DFT results

[scalar-relativistic ωB97M-V] an isolated pair of neutral Ca and Se atoms, lowest electronic state found, head-on collision, by centre-of-mass energy (remark: not checked against measurements): minimum internuclear distance at a collision energy of 1000 eV = 0.535 Å, minimum internuclear distance at a collision energy of 3000 eV = 0.3667 Å
[LAK ΔSCF on r2SCAN geometries] amorphous In-Zn oxide (In:Zn = 1:3), hydroxyl's O at interstitial H (charge +1) (remark: a learned potential made the glass; some sites include a lasting rearrangement of the glass): 1σ spread of the O 1s core-level binding-energy shift over 15 sites = 0.34 eV
[LAK on r2SCAN geometries] melt-quenched amorphous InGaZnO4 (quench rate 270 K/ps), Ga atom (neighbours O at 1.84, 1.85, 1.87 and 1.88 Å; nearest metal Ga at 3.07 Å; 3.31 Å from the defect) at an O vacancy (charge +1; the missing O was bonded to 2 In and 1 Ga; nearest metals In at 1.1 Å, In at 2.4 Å, Ga at 2.9 Å, Ga at 3.3 Å and Zn at 3.7 Å) (remark: not checked against measurements; a learned potential made the glass; the structure isn't a minimum in HSE06; the isotropic part lacks core polarization; this form is never the stable one in HSE06): isotropic component of the ⁶⁹Ga hyperfine coupling tensor = 38.5 MHz, ⁶⁹Ga hyperfine tensor principal component with the smallest absolute value = 37.1 MHz, intermediate-magnitude principal value of the ⁶⁹Ga hyperfine tensor = 38.1 MHz, largest-magnitude principal component of the gallium-69 hyperfine interaction = 40.3 MHz
[r²SCAN] migration of H atoms through the bulk rhodium lattice (remark: this method missed its lab check): diffusion activation energy Q, including any defect formation = 0.38 eV
[ωB97M-V without VV10//ωB97X-D3(BJ)] gaseous ReO2(OH), name: hydroxodioxorhenium (remark: not checked against measurements): mean static electronic polarizability volume α′ = 7.17 Å³
[ωB97X-D3(BJ)] gas-phase reaction RuO4 + SiH3OH → RuO3(OSiH3)(OH), second reactant: a molecular model of a lone silanol, in its smallest model; surface modeled: silica (remark: a species has a lower, rearranged form): Hirshfeld charge on Ru in the product = 1.06 e
[r2SCAN on r2SCAN+rVV10 geometries] clean NiAl(110) slab, N atom (bonded to 2 C and Si) of intact adsorbed SiH(NMe2)3, at a coverage of 1.08/nm² (remark: at best metastable, as a reacted form is lower): ground-state QTAIM charge of N = -1.56 e
[scalar-relativistic r2SCAN] isolated neutral B–Fe atom pair, lowest electronic state found, positive when Fe carries the partial positive charge: dipole moment μ at an interatomic distance of 0.35 Å = -2.28 D, dipole moment μ at an interatomic distance of 0.4 Å = -2.66 D, dipole moment μ at an interatomic distance of 0.45 Å = -2.97 D, dipole moment μ at an interatomic distance of 0.5 Å = -3.22 D, dipole moment μ at an interatomic distance of 0.6 Å = -3.43 D, dipole moment μ at an interatomic distance of 0.7 Å = -2.84 D
[transition-state theory on ωB97M-V//r2SCAN+rVV10] amorphous TiO2 with 4.1 OH per nm², bis(cyclopentadienyl)dimethylhafnium adsorbed, 1.46 nm² cell (remark: not checked against measurements; one patch of a glass that a learned potential made): Arrhenius activation energy of molecular desorption at 250 °C = 1.09 eV, common logarithm of k_des in s⁻¹ for the molecularly adsorbed species leaving intact at 150 °C = 5.1, common logarithm of k_des in s⁻¹ for the molecularly adsorbed species leaving intact at 250 °C = 7.6, common logarithm of k_des in s⁻¹ for the molecularly adsorbed species leaving intact at 350 °C = 9.3, common logarithm of k_des in s⁻¹ for the molecularly adsorbed species leaving intact at 450 °C = 10.4
[r2SCAN + spin-orbit coupling + Boltzmann transport with a constant mean free path] tetragonal Ta3Ge [I-4, No. 82], r2SCAN-relaxed structure (remark: the same calculation in r2SCAN missed its lab check): ordinary Hall coefficient for B ∥ a and ω_cτ ≪ 1 at 295 K (R_H < 0 for electrons) = 10.9 ×10⁻¹⁰ m³/C, ordinary weak-field Hall coefficient at 295 K with the field along the c axis (negative for electron-like carriers) = 1.08 ×10⁻¹⁰ m³/C, direction-averaged ordinary low-field Hall coefficient R_H at 295 K (negative for electrons) = 7.66 ×10⁻¹⁰ m³/C
[r²SCAN] cubic In2O3, Cr(In), at the In site with 6 O neighbors (average distance 2.18 Å), spin moment 2 μB in the +1 charge state and 3 μB in the 0 charge state, with the +1 charge state in a metastable structure (remark: from an extrapolated curve; such barriers missed their lab check, and real ones can be far lower): E_b (Marcus), electron capture, q = +1 = 0.01 eV
[LC-ωPBE-D3(BJ)/SMD//B3LYP-D4] aqueous-phase Si–C bond cleavage by H2O in SiF3-CH2CH2SiH3 (SiC or SiCO cluster model), alternative associative route rather than the lowest found, in neat water with 3 additional explicit waters (remark: this method missed its lab check): overall free-energy barrier ΔG‡ (25 °C, largest climb from the reactants or any earlier minimum) = 145.1 kJ mol⁻¹